Calculated properties

CaAgZn$_3$ (I4mm) was studied in r²SCAN, where its ΔE$_f$ equals -0.21 eV per atom.

Within r²SCAN, Y$_3$ScAg$_4$ (P4/mmm) is found to have a ΔE$_f$ of -0.30 eV per atom.

Na$_2$BaPu$_2$O$_7$ (I4/mmm) was studied in r²SCAN, where its ΔE$_f$ equals -2.81 eV per atom.

Y$_3$Pt$_{12}$Sn (P4/mmm) was studied in r²SCAN, where its ΔE$_f$ equals -0.89 eV per atom.

Within r2SCAN+U, CuNi$_3$O$_6$ (Cmmm) is found to have a ΔE$_f$ of -0.77 eV per atom.

Within r2SCAN+rVV10, K$_2$Sb$_2$TeSe$_3$ (P1) is found to have a ΔE$_f$ of -0.74 eV per atom.

Within r²SCAN, Ti$_6$IrPd (Pm$\bar{3}$) is found to have a ΔE$_f$ of -0.48 eV per atom.

Within r²SCAN, Ca$_4$N$_2$ClF (R$\bar{3}$m) is found to have a ΔE$_f$ of -2.04 eV per atom.

Within r2SCAN+rVV10, RbSbSiS4 (P21/m) is found to have a ΔE$_f$ of -0.85 eV per atom.

Rb$_2$TiCl$_4$F$_2$ (C2/m) was studied in r2SCAN+rVV10, where its ΔE$_f$ equals -2.64 eV per atom.

LaIrPt (Imma) was studied in r²SCAN, where its ΔE$_f$ equals -0.94 eV per atom.

Within r²SCAN, Sr2CaZn9 (R-3m) is found to have a ΔE$_f$ of -0.20 eV per atom.

CuAu$_3$GaAl (P2$_1$/m) was studied in r²SCAN, where its ΔE$_f$ equals -0.19 eV per atom.

Within r²SCAN, Cs$_2$WO$_4$ (Pnma) is found to have a ΔE$_f$ of -2.38 eV per atom.

Within r²SCAN, LiSb$_3$O$_4$I$_2$ (Amm2) is found to have a ΔE$_f$ of -1.25 eV per atom.

KCdUCl6 (P-31c) was studied in r2SCAN+U, where its ΔE$_f$ equals -1.95 eV per atom.

Within r²SCAN, ordered Zr$_{0.5}$Ti$_{0.5}$In (P4/mmm) is found to have a ΔE$_f$ of -0.34 eV per atom.

Within r²SCAN, ScFeCo (Imma) is found to have a ΔE$_f$ of -0.27 eV per atom.

Within r²SCAN, Ni$_2$AgGa$_2$ (P4/mbm) is found to have a ΔE$_f$ of -0.23 eV per atom.

TbHP$_4$O$_{12}$ (P2$_1$/c) was studied in r²SCAN, where its ΔE$_f$ equals -2.51 eV per atom.

TlVCl6 (R-3) was studied in r2SCAN+rVV10, where its ΔE$_f$ equals -1.28 eV per atom.

Within r²SCAN, ZrPdAu4 (C2/m) is found to have a ΔE$_f$ of -0.41 eV per atom.

Hf$_3$Ru$_4$Ga (R$\bar{3}$m) was studied in r²SCAN, where its ΔE$_f$ equals -0.77 eV per atom.

CuMg$_2$Se$_3$ (P6$_3$/mcm) was studied in r²SCAN, where its ΔE$_f$ equals -0.94 eV per atom.

Within r2SCAN+U, RbNa2PuI6 (R3) is found to have a ΔE$_f$ of -1.52 eV per atom.

Within r²SCAN, Zr$_5$GaSn$_3$ (P6$_3$/mcm) is found to have a ΔE$_f$ of -0.72 eV per atom.

Within r²SCAN, VOF$_3$ (P4$_1$) is found to have a ΔE$_f$ of -2.86 eV per atom.

CsMnMoCl$_6$ (P312) was studied in r2SCAN+U+rVV10, where its ΔE$_f$ equals -1.65 eV per atom.

La$_3$Ni$_2$Cu$_3$ (Cmcm) was studied in r²SCAN, where its ΔE$_f$ equals -0.22 eV per atom.

CaAg$_2$P$_4$O$_{12}$ (P4/nbm) was studied in r²SCAN, where its ΔE$_f$ equals -2.19 eV per atom.

Within r²SCAN, Sc$_3$Pu(BO$_3$)$_4$ (C2) is found to have a ΔE$_f$ of -3.23 eV per atom.

NaBaEuSi$_3$O$_9$ (P2$_1$2$_1$2$_1$) was studied in r²SCAN, where its ΔE$_f$ equals -3.08 eV per atom.